Calculated properties

DFT (r2SCAN) predicts that a (101)-oriented surface of Al1 Ta2 [I4/mcm] (d_slab = 17.8 Å) has a surface energy of 2.55 J/m2.

DFT (PBEsol) predicts that Au1 Ca1 La1 Zn1 [F4̄3m] has a computed band gap of 0.00 eV.

HISS predicts that Mn1 Nb2 Si2 [P4/mbm] (remark: not the ground state) has a density of states within about 0.2 eV of the Fermi level of 0.296 states/eV per atom, a spin polarisation near the Fermi level of 61.81 % and a largest spin moment on one atom of 4.077 μB.

DFT (PBEsol) predicts that Bi1 O8 Ta1 Y2 [I4̄m2] has a mean electron mass of 0.78 m_e.

DFT (r2SCAN) gives a (110)-oriented surface of Hf1 N5 Ti2 Zr2 [I4mm] (d_slab = 8.9 Å) a work function of 2.05 eV.

hybrid DFT (HSE06) gives the (010) surface of Bi3SbTe2 [C2/c] (13.9 Å film) (remark: doubtful: it includes the strain energy of another functional's geometry) a surface energy of 0.17 J/m2.

DFT (PBEsol) gives a Pt dopant on an Ag site (PtAg) in Ag1 Au5 [P6̄m2] (1/4 substitution) a substitution energy of 0.19 eV.

MACE-MPA-0 (machine-learned potential) gives a (001)-oriented surface of Bi1 Ca2 Na3 O6 [Fddd] (d_slab = 14.9 Å) a surface energy of 0.87 J/m2.